LC-ωPBE-D3(BJ)/SMD//B3LYP-D4 gives the aqueous cleavage of the Si-H bond of Si-H on the dimer of a nine-atom cage cut from Si(100) and capped with H (a cluster model of silicon) by NH2O⁻ (etchant conc. 1 M, 3 added explicit waters, 2nd alternate to the lowest path located, associative type) (remark: this method missed its lab check; rough, as a constrained structure stands in for a saddle) a Δ‡G at 25 °C (greatest increase from the reactants or any preceding local minimum) of 86.4 kJ mol⁻¹.
HSE06+rVV10 on r²SCAN+rVV10 geometries gives Nb adatom on a free-standing 1H-MoTe2 monolayer containing a single top-layer Te vacancy (remark: not checked against measurements; the top is a crossing of two electronic states; from below, a trap on the path costs more to leave; assumes that the spin changes freely; leaving the opening costs more; this method shows no barrier at that structure) an energy barrier for penetration through the sheet from below, measured from the landing site of -0.13 eV.
ωB97M-V/C-PCM//B3LYP-D4 predicts that the aqueous reaction CH3C(O)OOH + Si(OH)(CH3)(OSiH3)2 → CH3COOH + Si(OH)(OCH3)(OSiH3)2 (undissociated molecules at 1 mol/L in pure water, no explicit solvent) (remark: checked against only a few measurements) has a Gibbs free energy of reaction at 25 °C of -325.2 kJ mol⁻¹.
LC-ωPBE-D3(BJ)/SMD//B3LYP-D4 gives the aqueous oxidation of the Si-H bond of SiH(GeH3)2-H (a cluster model of SiGe) by H2O2 with HF (3 further explicit waters, etchant at 1 mol/L, its parts already together, multistep oxidation) (remark: this method missed its lab check; the change with temperature is unreliable) a log10 of the Eyring rate constant per bond (s⁻¹) at 80 °C and 1 M preassociated etchant of -12.9.
r²SCAN+rVV10 gives the band of the antisymmetric deformation of CH3 bonded to In (4 modes per cell) at the reacting site after the step O-H* + InMe3 → O-InMe2* + CH4 on hydroxylated m-HfO2(-111) (2.3 terminal OH and 2.3 μ-OH per nm²) (A_cell = 1.3 nm²) (remark: such values missed their lab check in r2SCAN+rVV10; noisy force constants; the product may have lower forms) a lowest harmonic normal-mode frequency within the band of 1422 cm⁻¹ and a maximum harmonic wavenumber among the band's modes of 1456 cm⁻¹.
r2SCAN gives a Li atom occupying an Al lattice site paired with a S atom occupying a N lattice site in 2H-aluminum nitride (charge -1, atom: Li with 3 N at 1.96 to 1.98 Å and 1 S at 2.18 Å, part of the defect) a ground-state Bader charge of Li of 0.81 e.
PBEsol on rescaled r²SCAN geometries gives interstitial B in Ta2C (P-3m1) (most stable site, B taken from α-rhombohedral B) (remark: not checked against measurements) a solution energy without ZPE correction of -0.09 eV.
r²SCAN ΔSCF on r²SCAN+rVV10 geometries gives a C atom (bonded to 3 H and C) of intact adsorbed EtOH on bare Ta(110) surface (adsorbed at a surface density of 0.81 × 10¹⁴ per cm²) (remark: at best metastable, as a reacted form is lower) a C 1s core-level binding energy (CLBE, Fermi-level reference, aligned to one measured peak) of 285.53 eV.
r²SCAN on HSE06 geometries gives a C atom occupying an O lattice site paired with a Si atom occupying a Zr lattice site in monoclinic zirconia (charge +3, spin 1/2, on the O site with 3 Zr at a mean 2.09 Å, about C1 symmetry, nucleus: Zr with 7 O at 2.05 to 2.46 Å, 3.21 Å from the atom with the most spin) a quadrupole interaction constant eQV_zz/h for zirconium-91 of -36.5 MHz and a site spin magnetisation (Voronoi-cell integration) of 0.016 electrons.
binary-encounter-Bethe (BEB) theory on G0W0 levels//ωB97X-D3(BJ) gives gaseous TaOBr2 (name: dibromooxotantalum) (remark: not checked against measurements) a σ_max (total electron-impact ionization) of 14.1 Å² and an electron energy at the ionization cross section maximum of 68 eV.
ωB97X-D3(BJ) gives the reactant complex (RC) for MoCl5 + CH3C(O)OH → Mo(CH3C(O)O)Cl4 + HCl (protolysis, gas phase) (spin multiplicity 2) a r_H–Cl (bond formed during the reaction) of 2.03 angstrom and a Mayer bond index of the H-Cl bond that the reaction creates of 0.17.
harmonic transition-state theory on optB88-vdW//rev-vdW-DF2 predicts that the surface reaction NbF5* → NbF4* + F* on silicon-terminated NbSi2(10-12) precovered with 3.3 N(CH3)2/nm² (lateral cell area: 1.53 nm²) (remark: the same calculation in rev-vdW-DF2 missed its lab check on clean surfaces' barriers; the surface itself rearranges; the search may have missed a lower arrangement of the layer; may be too fast, as any rise to the separated fragments isn't counted) has a log₁₀ of the reaction probability per gas-surface collision at 300 °C, without blocking by the layer of 0.0.
r2SCAN gives Ge substituting for Sb at the Ga core of a 90° Shockley partial in gallium antimonide (F-43m) (Burgers vector 1/6⟨112⟩, line along ⟨110⟩, glide plane (111), core structure: glide set, with the double-period reconstruction, one defect per 17.3 Å of line) a shortest bond length of Ge at the dislocation core in the -1 charge state of 2.47 angstrom, a Loewdin partial charge of the germanium atom at the dislocation core, for overall defect charge -1 of -0.09 e, a distance of the lowest-energy site from the dislocation core centre, charge state -1 of 5.0 angstrom and an excess Voronoi volume, in the undecorated dislocation core, of the lowest-energy site for defect charge -1 of 1.5 %.
binary-encounter-Bethe (BEB) theory on G0W0 levels//ωB97X-D3(BJ) gives gaseous YCl2(NiPr2) (name: dichloro(diisopropylamido)yttrium) (remark: not checked against measurements) a σ_max (total electron-impact ionization) of 31.2 Å² and an electron energy at the ionization cross section maximum of 71 eV.
r²SCAN with a full core hole predicts that an O atom (neighbours Zn at 1.91 Å (which has 5 O), Zn at 1.92 Å (4 O), In at 2.24 Å (4 O); 3.1 Å from the defect) at an O vacancy (charge 0; the missing O was bonded to 3 In; nearest metals In at 1.3 Å, In at 1.7 Å, In at 3.4 Å, Zn at 3.5 Å and In at 3.5 Å) in amorphous In-Zn-O with In:Zn = 2:1 (1 eV line broadening, absolute energy scale set by the measured peak of ZnO) (remark: such values missed their lab check; a learned potential made the glass; the structure isn't a minimum in HSE06; it may ionize in a larger cell; includes a lasting rearrangement of the glass) has an O K-edge absorption onset at a cross section of 0.25 Mb of 531.15 eV, a centre of gravity of the oxygen K-edge X-ray absorption spectrum over 528–548 eV of 538.35 eV, an energy position of peak 1 of 2 in the O K-edge X-ray absorption near-edge structure of 534.3 eV and an E_peak (O K-edge XAS, 2nd of 2 peaks) of 539.6 eV.
ωB97M-V//ωB97X-D3(BJ) gives the gas-phase reaction Pt(CH2CHCH2)2 + HI → Pt(CH2CHCH2)I + CH3CHCH2 (remark: this method missed its lab check on activation energies) an enthalpy change at 298 K from the separated reactants to the singlet activated complex of step 1 of 2 of 31.0 kJ mol⁻¹.